Calculated properties

Ga2Sc2Li [P4/mbm], +2.4% biaxial strain in the (100) plane by WC (remark: doubtful: the k-mesh, or the interpolation on it, may be too coarse) → D(E) averaged from about 0.2 eV below to about 0.2 eV above EF 0.782 states/eV per atom